First-principles data

r²SCAN+rVV10 gives InGeTe₃ in No. 162 a bulk modulus of 27 GPa.

SevenNet-0 (machine-learned potential) gives RhCoMo₆ in No. 200 a bulk modulus of 275 GPa.

r²SCAN+rVV10 gives SnNbHf in No. 139 a density of states within about 0.2 eV of the Fermi level of 0.448 states/eV per atom.

PBEsol gives Co₃RhIr₂ in No. 156 a lattice constant a of 2.631 Å, a lattice constant c of 12.45 Å, a density of 14.78 g/cm³, a mean distance to the nearest neighbour of 2.515 Å and a shortest distance between two atoms of 2.437 Å.

r²SCAN+rVV10 gives the (100) facet of ordered AgTe₀.₅S₀.₅ in No. 36 (d_slab = 4.4 Å) an electron affinity of 3.74 eV.

PBEsol gives Ni₃Ru₇ in No. 187 a formation energy of 0.07 eV per atom.

r²SCAN+rVV10 gives Zn on the Fe site (ZnFe) in CuPt₆Fe in No. 123 (1/4 substitution) a substitution energy of -0.22 eV.

r²SCAN gives InGa2BNP3 in P1 a bulk modulus of 110 GPa.

HSE06 gives a neutral Pb-on-Ni antisite in Na2NiPbO4 in P2/m (32-atom cell) a theoretical widest gap near the Fermi level of 1.034 eV, a theoretical gap between filled and empty levels of 1.034 eV, a net spin moment of the cell of 6 μB and a largest spin moment on one atom of 1.740 μB.

PBEsol predicts that the (110) surface of MoPt in Pmma (4.6 Å film) has a mean distance to the nearest neighbour of 2.522 Å, a distance between the film's outermost nuclei of 3.261 Å and a shortest distance between two atoms of 2.477 Å.

HSE06 predicts that MoNb₂HfO₆ in No. 146 has a theoretical band gap of 0.00 eV.

PBEsol gives BiCu₂LaO₂Te₂ in No. 99 (remark: doubtful: the average over energy may be far from the value at the Fermi level itself, and can even change the other way) a density of states within about 0.4 eV of the Fermi level of 0.112 states/eV per atom.

PBEsol predicts that the (111) facet of Cu₂P in No. 225 (d_slab = 15.6 Å) has a work function of 4.91 eV.

BLYP predicts that the (11-20) facet of SnPbK₂As₂ in No. 156 (d_slab = 4.2 Å) has an ionization potential of 3.26 eV.

PBEsol gives the (10-10) facet of SnAuEr in No. 186 (d_slab = 4.0 Å) a work function of 4.17 eV.

PBEsol predicts that Ta substituting for Nb in MgNb2Ir2 in P4/mbm (1 in 12) has a substitution energy of -0.06 eV.

SevenNet-l3i5 (machine-learned potential) predicts that a neutral V-on-Mo antisite (site 1 of 3) in VMo3Ge5Si3 in Pm (24-atom cell, from the pure elements) has a formation energy of 0.06 eV.

PBEsol gives the (101) facet of Al₅Rh₄Ir in No. 123 (d_slab = 11.7 Å) a surface energy of 2.85 J/m².

N12 gives the (101) surface of Mg4In5Ga in P4/mmm (12.8 Å film) (remark: doubtful: the cells may differ in a second way, such as a distortion that only some of them made, so their differences needn't come from the stated change) a density of states within about 0.2 eV of the Fermi level of 0.473 states/eV per atom.

PBEsol predicts that a neutral P vacancy (site 3 of 4) in In2AlP2As in Cm (36-atom cell, from the pure elements) (remark: doubtful) has a formation energy of 2.44 eV.

HSE06 gives Al on the Mg site (AlMg) in Zn₂MgO₃ in No. 20 (1/8 substitution) (remark: doubtful: it includes the strain energy of another functional's geometry) a substitution energy of -0.14 eV.

LC-ωPBE gives Al on the In site (AlIn) (site 2 of 5) in GaIn₅P₃As₃ in No. 6 (1/10 substitution) a theoretical widest gap near the Fermi level of 5.863 eV and a theoretical gap between filled and empty levels of 5.863 eV.

LDA predicts that a neutral missing C atom (VC) (site 1 of 2) in Ti₅ZrC₆ in No. 12 (36-site supercell) has a density of states within about 0.4 eV of the Fermi level of 0.223 states/eV per atom.

LDA predicts that the (110) surface of InGaSb2 in Pmn21 (8.7 Å film) (remark: doubtful: it includes the strain energy of another functional's geometry) has a surface energy of 0.68 J/m².

rev-vdW-DF2 gives the (110) facet of Ru₃NbGe₂ in No. 123 (d_slab = 10.6 Å) a density of states within about 0.2 eV of the Fermi level of 0.470 states/eV per atom.

PBEsol gives the (001) facet of Ni₂CoSe₄ in No. 12 (d_slab = 5.3 Å) a theoretical band gap of 0.00 eV.

r²SCAN+rVV10 gives the (010) facet of monoclinic FeAsO₄ in No. 14 (d_slab = 12.2 Å) (remark: not the ground state; doubtful: it includes the strain energy of another functional's geometry) a surface energy of 0.88 J/m².

r²SCAN predicts that AlIn₂Sb₃ in No. 59 has a density of states within about 0.4 eV of the Fermi level of 0.296 states/eV per atom.

HSE06 predicts that Co₇Mn₃ in No. 123 (remark: not the ground state) has a density of states within about 0.2 eV of the Fermi level of 0.358 states/eV per atom and a largest spin moment on one atom of 3.686 μB.

PBEsol predicts that MgYPd in Pnma has a theoretical band gap of 0.00 eV.

HSE06 gives YbCsS₂ in No. 166 a volume of 27.9 Å³ per atom.

HSE06 predicts that the (001) facet of Cu₄Pd₄Pt in No. 139 (d_slab = 7.4 Å) has a work function of 4.92 eV.